Calculated properties

| formula | system | functional | remark | result |
|---|---|---|---|---|
| sublimation 1/2 In2(NMe2)4(Me)2(s) → InC5H15N2(g) | molecular crystal, P21/c, Z = 4 per primitive cell, hypothetical packing taken from the Ga analogue, ordered model of a disordered structure | rev-vdW-DF2 | this method missed its lab check on differences between like compounds; the real compound may be bridged, and far less volatile; this functional's sublimation energies depend on the pseudopotentials | sublimation energy excluding zero-point and thermal contributions 147.7 kJ mol⁻¹; molar enthalpy of sublimation at T = 298 K, taken as the electronic sublimation energy minus 2RT 142.8 kJ mol⁻¹ |
| solid Zr(C8H9)(C7H7) (C8H9 has SMILES C=CCc1ccc[cH-]1, C7H7 has SMILES C1=CC=C[CH-]C=C1) | P21/c molecular crystal, primitive cell of 4 formula units, disorder represented by an ordered model | rev-vdW-DF2 | this method missed its lab check on differences between like compounds; this functional's sublimation energies depend on the pseudopotentials | sublimation energy excluding zero-point and thermal contributions 112.9 kJ mol⁻¹; molar enthalpy of sublimation at T = 298 K, taken as the electronic sublimation energy minus 2RT 107.9 kJ mol⁻¹; crystal dissociation energy into unrelaxed monomers 118.3 kJ mol⁻¹; molecular relaxation energy (gas-phase minimum minus isolated molecule at its crystal geometry) -5.4 kJ mol⁻¹ |